DFT results

orthorhombic Rb$_2$K$_2$OF$_2$ in Cmmm was studied in r2SCAN, where its formation energy equals -2.1 eV per atom.

orthorhombic Ba$_3$Ge$_4$C$_2$ in Ibam was studied in r²SCAN+rVV10, where its formation energy equals -0.5 eV per atom.

Within r2SCAN, tetragonal CoMn$_4$O$_4$(PO$_4$) in I-4m2 is found to have a formation energy of -1.9 eV per atom.

Within r²SCAN+U, Br10 Ce2 Th1 in I4/mmm, #139 is found to have a formation energy of -2.1 eV per atom.

Within r2SCAN, CsIr2Ga2 in I4/mmm is found to have a formation energy of 0.1 eV per atom.

Rb2MnV2O6Cl2 in Cm was studied in r²SCAN+U, where its formation energy equals -2.3 eV per atom.

NiUF6 in R-3 was studied in r²SCAN+rVV10, where its formation energy equals -3.3 eV per atom.

Within r2SCAN, rhombohedral Li$_2$C$_3$Se in R32 is found to have a formation energy of -0.7 eV per atom.